First-principles data

Experiment gives TaO2F (Pm-3m) an optical gap of 4.1 eV (powder, diffuse reflectance).
Q: What does hybrid DFT (HSE06) give for TaO2F (space group No. 74)?
A: The calculated largest Eg near the Fermi energy is 4.123 eV and the calculated HOMO-LUMO energy gap ΔEHL is 4.123 eV.